Computed values

[transition-state theory on HSE06-D3(BJ)//r²SCAN+rVV10] otherwise H-covered Si(001)-2×1 with rebonded SB steps, reaction SiH3Cl(g) → SiH2Cl* + H* (dissociative adsorption) at the two atoms of the upper terrace's last dimer (bare Si and bare Si), 4.73 nm² cell (remark: r2SCAN+rVV10 missed its lab check on barriers): log10(rate/s⁻¹) per free site from the gas at 1 Torr, 400 °C = 2.4, log10(rate/s⁻¹) per free site from the gas at 1 Torr, 600 °C = 2.3, log10(rate/s⁻¹) per free site from the gas at 1 Torr, 800 °C = 2.3, log10(rate/s⁻¹) per free site from the gas at 1 Torr, 1000 °C = 2.3, log10[k(400 °C)/s⁻¹], starting from the adsorbed state = 9.1, log10[k(600 °C)/s⁻¹], starting from the adsorbed state = 9.5
[PBEsol on r²SCAN+rVV10 geometries] wurtzite Al0.67Sc0.33N(0001) capacitor with short-circuited Mo(110) electrodes, 8 cation planes thick, ordered alloy with zigzag chains of the rarer cation, bcc Mo strained to fit the film, abrupt single-domain model, with Sc in place of all the outermost cations at its top interface, at the bottom electrode (remark: the same calculation in r2SCAN+rVV10 missed its lab check; carriers spilled into the film in r2SCAN+rVV10, so barriers and fields reflect a pinned band edge, not the interface; includes any change in the interface's bonding): n-type Schottky barrier for P away from the electrode relative to P toward it = -0.57 eV
[DFT-r2SCAN] amorphous In-Ga-Zn oxide (In:Ga:Zn = 2:3:1), O atom (bonded to 2 In and 2 Zn; 3.72 Å from the defect) at an O vacancy (charge 0; the missing O was bonded to 1 In and 2 Ga; nearest metals In at 1.6 Å, Ga at 1.8 Å, Ga at 2.1 Å, In at 2.9 Å and In at 3.6 Å) (remark: not checked against measurements; a learned potential made the glass; with the core hole its sign may differ): O 1s binding energy shift without final-state effects, relative to the O average in the defect-free film = -0.10 eV, initial-state ΔBE(O 1s) vs. the same atom without the defect = -0.04 eV
[r²SCAN+rVV10] silanol-terminated SiO2(101) in the α-cristobalite structure, αOH = 4.9 OH/nm² (single silanols only), reaction O-Ni(acac)* + H2O → O-Ni(OH)* + Hacac (co-reactant's ligand exchange; following O-H* + Ni(acac)2 → O-Ni(acac)* + Hacac; the grafted Ni is bonded to one O and one OH of the surface), 1.63 nm² cell (remark: the saddle may be that of another motion): R(Ni-O) in the transition-state geometry, longer of the two bonds broken = 2.12 Å, lower bound on the size of the imaginary frequency along the reaction coordinate at the TS = 311 1/cm
[rev-vdW-DF2 on r²SCAN+rVV10 geometries] amorphous HfSiO4 network, reaction Si-O + CH3OH → Si-OCH3 + H-O of one molecule with one Si-O bond, at one 1.62 Å bond picked for a low transition state, with the attacked Si bonded to 4 O, and the leaving O to 1 Si and 2 Hf at angles of 93° and 171° to the bond (remark: the same calculation in r2SCAN+rVV10 missed its lab check on reaction energies; a learned potential made the glass; other bonds change too; the search is unsure in glasses with a metal; the attacked bond doesn't fully break): reaction energy ΔE referenced to the isolated molecule and the bare glass, negative if favorable = 0.05 eV
[r²SCAN ΔSCF on r²SCAN+rVV10 geometries] hydroxylated hexagonal La2O3(0001) surface at a coverage of 10.0 OH nm⁻², N atom (in C7H12HfNO; bonded to 2 C and Hf, and to La of the surface) of the adsorbed product of the step O-Hf(C5H5)(NMe2)2* + H2O → O-Hf(C5H5)(NMe2)(OH)* + HNMe2 (earlier: HfCp(NMe2)3 binds at O-H and loses NMe2 as HNMe2), coverage 0.83 per nm² (remark: its lab check passed, but had no case like this; one of several forms of this termination; the surface is metastable, as it has a lower form; the product may have lower forms; a little less sure, as it converged slowly): N 1s BE (vs. E_vac of the adsorbate-free surface, one-point calibration to experiment) = 401.25 eV
[harmonic transition-state theory on RPBE//rev-vdW-DF2] the reaction Ru(cymene)(chd)* → Ru(cyclo[CH2CHCHCHCHCH])(cymene)* + H* on Ru(10-15) precovered with 5.9 O per nm², 1.69 nm² cell, chd: 1,3-cyclohexadiene, cymene: p-cymene (remark: the layer rearranges into a higher form than its reference, and a lower one may exist; an adsorbate's ring lies on the surface, and has nearly left its metal; an adsorbed state may be short-lived; it may split as it lands; the barrier may be far too high, as the path may not begin at the reactant's lowest pose; the search may have missed a lower arrangement of the layer; may be too fast, as any rise to the separated fragments isn't counted; the reactant is unbound in this method, so this means little): base-10 logarithm of the forward reaction rate constant in s⁻¹ at 200 °C = 9.5, base-10 logarithm of the forward reaction rate constant in s⁻¹ at 300 °C = 10.3, base-10 logarithm of the forward reaction rate constant in s⁻¹ at 400 °C = 10.8
[harmonic transition-state theory on optB88-vdW//rev-vdW-DF2] the reaction Ni(tmeda)Cl2* + B* → Ni(tmeda)Cl* + BCl* on Ni(111), tmeda: tetramethylethylenediamine (remark: the same calculation in rev-vdW-DF2 missed its lab check on barriers; the path may rise further; only an estimate, as no saddle converged): log10 of the forward reaction rate per site in s⁻¹ at unit coverages and 200 °C = 10.3, log10 of the forward reaction rate per site in s⁻¹ at unit coverages and 300 °C = 10.6, log10 of the forward reaction rate per site in s⁻¹ at unit coverages and 400 °C = 10.7, log10 of the reverse reaction rate per site in s⁻¹ at unit coverages and 300 °C = -3.6
[PBEsol ΔSCF on r²SCAN+rVV10 geometries] bare (-111) surface of monoclinic HfO2, F atom (bonded to Si, and to Hf of the surface; F-Si 1.68 Å, F-surface Hf 2.32 Å) of intact adsorbed SiF4, coverage 0.76 per nm² (remark: not checked against measurements; at best metastable, as a reacted form is lower): EB(F 1s) − EB(F 1s, F bonded to Si in SiF4 gas) = -2.56 eV
[RPBE//r²SCAN+rVV10] TiN(100) clean surface, reaction SiMe3(NHSiMe3) → SiMe3* + NHSiMe3* (dissociative adsorption), 1.16 nm² cell (remark: r2SCAN+rVV10 missed its lab check on barriers; crowded by its periodic images; its electronic state is in doubt): transition-state energy relative to the adsorbed state = 1.20 eV, ETS relative to separated reactants = 2.02 eV, energy barrier of the reverse step = 0.05 eV, overall activation energy, largest rise from any state to a later one = 2.02 eV
[DFT-PBEsol] wurtzite beryllia (P63mc, no. 186), S_{i} center, in the lowest form on its migration path (remark: not checked against measurements): lowest eigenvalue of the elastic dipole tensor in charge state -2, with the Fermi level at the VBM (positive for lattice expansion) = 38.5 eV, intermediate principal value of the elastic dipole tensor (positive = expansive) for charge state -2, Fermi level at the VBM = 40.5 eV, most positive principal value of the elastic dipole tensor for charge state -2, Fermi level pinned at the VBM (positive for an expansive defect) = 45.1 eV
[r²SCAN+rVV10] polar tetragonal (P4mm) KNbO3(001) slab between the (001) faces of two short-circuited rhodium electrodes, 16 cation planes thick, ending in NbO2 below and KO above, fcc Rh strained to fit the film, abrupt single-domain model, polarized toward the top interface (remark: not checked against measurements; a band edge is near the Fermi level in r2SCAN+rVV10, so carriers may spill into the film): out-of-plane polarisation at the film centre normalised to the bulk value = 95 %
[HSE06 on r²SCAN geometries] non-crystalline In–Ga–Zn oxide with [In]:[Ga]:[Zn] = 2:1:1, Ga atom (bonded to 4 O; 3.74 Å from the defect) at an O vacancy holding one H (charge -1; as H on metal; the missing O was bonded to 1 Ga and 2 Zn; nearest metals Zn at 1.6 Å, Ga at 1.6 Å, Zn at 2.6 Å, Zn at 2.7 Å and Zn at 3.4 Å) (remark: such values missed their lab check; a learned potential made the glass; it may ionize in a larger cell; metals trap two of the electrons, and in HSE06 such forms are almost never as stable as charge +1): C_Q(⁷¹Ga) = -9.6 MHz
[LAK with a full core hole on r²SCAN geometries] amorphous Ga-Zn oxide (Ga:Zn = 1:5), O atom (neighbours Ga at 1.87 Å (which has 4 O), Zn at 1.89 Å (3 O), Zn at 1.99 Å (4 O), Zn at 2.37 Å (4 O); 2.66 Å from the defect) at an O vacancy (charge +2; the missing O was bonded to 1 Ga and 2 Zn; nearest metals Zn at 2.2 Å, Zn at 2.3 Å, Ga at 2.7 Å, Ga at 3.1 Å and Zn at 3.3 Å) (remark: such values missed their lab check; a learned potential made the glass; includes a lasting rearrangement of the glass): O K-edge XAS onset shift vs. the same atom in the defect-free structure = -0.28 eV, centre-of-gravity shift of the O K-edge absorption spectrum with respect to the same atom in the defect-free cell = 0.00 eV
[r²SCAN+rVV10] β-Si3N4(0001) functionalized with NH2 at 6.0/nm² and NH at 6.0/nm², band of the wag of NH2 bonded to Hf and Si (the 3rd highest in wavenumber of 3 such; one mode per cell) at the reacting site after the step N-HfCl3* + N2H4 → N-HfCl2(NHNH2)* + HCl (earlier: HfCl4 binds at N-H and loses Cl as HCl), 1.5 nm² cell (remark: the product may have lower forms; less sure, as it couples to atoms that were held): proportion of the band due to the named motion = 66 %
[DFT-r2SCAN] interstitial H in amorphous In2O3 (in cells of 150 atoms), 150-atom sample no. 5, Fermi level at the conduction band minimum, against ½H2 (remark: a learned potential made the glass; not checked against measurements): formation energy at the most stable site in charge state +1 = -1.66 eV, formation energy E_f at the most favorable site for charge -1, with the -1 state restricted to the hydride = 1.70 eV
[r²SCAN+rVV10 + harmonic transition-state theory on rescaled rev-vdW-DF2 geometries and vibrations] inward diffusion of O at the Si-terminated ZrSi2(021) surface, axes c < a < b, the most weakly bound atom of an adsorbed layer of 9.8 O atoms/nm² (6 per cell), with the others left on the surface, from its most stable site up to 2.58 Å deep to that 2.58 to 5.16 Å deep (remark: not checked against measurements; metastable, as a structure with a displaced host atom lies lower): common logarithm of the first-order rate constant (s⁻¹) at 200 °C = -15.3, common logarithm of the first-order rate constant (s⁻¹) at 300 °C = -10.4, common logarithm of the first-order rate constant (s⁻¹) at 400 °C = -7.0
[LAK on r²SCAN geometries] amorphous In-Zn oxide (In:Zn = 1:3), Zn atom (bonded to 4 O; 3.58 Å from the defect) at an O vacancy (charge +2; the missing O was bonded to 2 In and 2 Zn; nearest metals Zn at 2.1 Å, Zn at 2.5 Å, In at 2.5 Å, Zn at 2.9 Å and In at 2.9 Å) (remark: such values missed their lab check; a learned potential made the glass; includes a lasting rearrangement of the glass): ⁶⁷Zn quadrupolar coupling constant C_Q = 10.5 MHz
[r²SCAN+rVV10 on r²SCAN geometries] extra lanthanum atom in a bond-switched, ordinary-density glassy SiO2 model, Fermi level at mid-gap (remark: not checked against measurements; the glass is a bond-switching model): lowest-energy charge state = 1 e
[HSE06 on r²SCAN geometries] amorphous form of Ga2O3, Ga atom (bonded to 4 O at 1.82 to 1.90 Å), defect-free, quenched sample 7 (remark: such values missed their lab check; a learned potential made the glass): C_Q(⁷¹Ga) = 20.6 MHz
[DFT-r2SCAN] titanium disilicide (Fddd, no. 70), freestanding 1.24 nm thick membrane with (010) surface orientation, made, with a the shortest axis and c the longest, 18 atomic layers, both faces Si-terminated and cut 0.72 Å above the next Ti layer, with 4.9 H atoms/nm² adsorbed in an ordered layer on the top face, 300 K, current along [100], by projection on atomic spheres: fraction of the ballistic conductance carried by layer 18 from the top (Si) = 2.5 %
[r²SCAN+rVV10] unterminated a-Al2O3 slab, etch step *OH + *OH → *O + H2O(g) (H2O forming from OH and a neighbouring OH; once the site has reacted with 2 HCl), at a site with one O that starts bonded to H at 0.97, Al at 1.85, Al at 1.88 and Al at 2.40 Å, whose 0.97 Å bond breaks, 1.11 nm² cell (remark: one patch of a glass that a learned potential made; so low a frequency is only rough): lower limit for the imaginary reaction-coordinate frequency of the activated complex = 175 1/cm
[DFT-PBEsol] clean Mo(110), band of the symmetric Mo-Cl stretch of Cl bonded to three Mo (mixed with the symmetric W-Cl stretch of Cl bonded to Mo and W; one mode per cell) at the reacting site before the step WCl4* → WCl3* + Cl* (earlier: WCl5 dissociates at its bond to Cl), 1.1 nm² cell: average length of the stretching bonds = 2.464 Å
[RPBE] a single Re adatom on bare tetragonal W2N(001), of the β-Mo2N type (remark: the same calculation in r2SCAN+rVV10 missed its lab check on barriers; the adatom is only metastable, as it can enter the surface; the adatom is metastable, as it's lower once it enters or rearranges the surface; functionals disagree on its spin; the surface is metastable, as it has a lower form): activation energy for adatom hopping along the easiest direction = 1.319 eV
[optB88-vdW//rev-vdW-DF2] dissociation of adsorbed NH2NH into adsorbed NHNH and H on Rh(100) (remark: not checked against measurements): ΔEr (each adsorbed species calculated separately) = -0.71 eV
[binary-encounter-Bethe (BEB) theory on G0W0 levels//ωB97X-D3(BJ)] gaseous GaMe2(iPr-amd), name: (N,N'-diisopropylacetamidinato)dimethylgallium (remark: not checked against measurements): total electron-impact ionization cross section Q_ion(50 eV) = 34.9 Å², total electron-impact ionization cross section Q_ion(70 eV) = 36.9 Å², total electron-impact ionization cross section Q_ion(100 eV) = 35.9 Å², total electron-impact ionization cross section Q_ion(200 eV) = 28.7 Å², total electron-impact ionization cross section Q_ion(500 eV) = 17.0 Å², total electron-impact ionization cross section Q_ion(1000 eV) = 10.4 Å²
[LC-ωPBE-D3(BJ)/SMD//B3LYP-D4] attack of two HF molecules in water that cleaves the Si–N bond of Si(CH3)(OH)2-NHSiH3 (a molecular model of SiCN), 3 further explicit waters, etchant at 1 mol/L, its parts already together, associative path (remark: this method missed its lab check; the change with temperature is unreliable; ωB97M-V's Si-N barriers are far below those from measured etch rates): base-10 logarithm of the per-bond Eyring rate in s⁻¹ at 80 °C and a pre-associated etchant concentration of 1 mol L⁻¹ = 5.3
[optB86b-vdW] ZrSSe (Se-Zr-S from the top) on PtSe2 in the AbC BcA stacking, sites lettered from the bottom, anions in capitals, strained to a common lattice (remark: not checked against measurements): energy of the valence band top measured from the vacuum level above = -5.911 eV, vacuum-aligned CBM (top-side vacuum reference) = -5.342 eV
[CCSD(T)//ωB97X-D3(BJ)] the gas-phase dissociative electron attachment e⁻ + ScEt2(NH2) → ScEt(NH2) + C2H5⁻ (remark: not checked against measurements): thermochemical reaction threshold ΔE(0 K) = 3.21 eV
[PBEsol ΔSCF on r²SCAN+rVV10 geometries] 4H-SiC(0001):OH (all top Si atoms singly terminated), Ti atom (in C6H18N3Ti; bonded to 3 N, and to O of the surface) of the adsorbed product of the step O-H* + Ti(NMe2)4 → O-Ti(NMe2)3* + HNMe2, coverage 1.02 per nm² (remark: not checked against measurements; an idealized termination; the product may have lower forms; less sure for a transition metal in a compound): core-level Ti 2p3/2 binding-energy shift (relative to Ti bonded to 4 N in gaseous Ti(NMe2)4) = 0.63 eV
[PBEsol on r²SCAN geometries] IrAl intermetallic (Pm-3m, no. 221), Os_{Ir} center (remark: not checked against measurements): solution energy of Os relative to bulk Os and bulk Ir = 0.43 eV
[LAK on r²SCAN geometries] amorphous GaZnO_x (Ga/Zn = 2/1), Ga atom (with a share of the trapped electrons; neighbours O at 1.83, 1.86 and 1.91 Å; nearest metal Zn at 2.49 Å; 1.57 Å from the defect) at an O vacancy (charge 0; the missing O was bonded to 2 Ga and 1 Zn; nearest metals Ga at 1.5 Å, Ga at 1.6 Å, Zn at 1.6 Å, Zn at 3.7 Å and Ga at 3.8 Å) (remark: such values missed their lab check; a learned potential made the glass; the sign means little, as η is near 1): C_Q(⁷¹Ga) = 13.4 MHz, ηQ = 0.92